Calculations on CdTiBr₆ (#148) with PET-OMAD-S (machine-learned potential) yield an E_form of -1.1 eV/atom. With GGA-PBEsol, we obtain for CdCrRh₄Ga₂ (#123) a shear modulus (VRH average) of 74.74 GPa, a modulus of elasticity (Hill average) of 199.8 GPa, a frequency of the highest optical mode at Γ in the computed cell of 265.0 cm^-1, a largest atomic spin magnetic moment of 2.481 μB, a polycrystalline Poisson's ratio ν (Hill average) of 0.337 and a longitudinal sound velocity vl (polycrystalline) of 5.344 km s⁻¹. Calculations on Li₂PbGeS₃Se (#36) (39% unlike-species pairs, Cm ordering) with PET-OMat-S (machine-learned potential) yield an E_form of -0.8 eV/atom. With HSE, we obtain for HgGe3C2 (P3m1) (remark: doubtful: it includes the strain energy of another functional's geometry) an E_form of 1.1 eV/atom.